Calculated properties

Task: estimate the r2SCAN-L result for Ga2B2AsP3 [Pm].
Answer: cell volume per atom 16.2 Å³/atom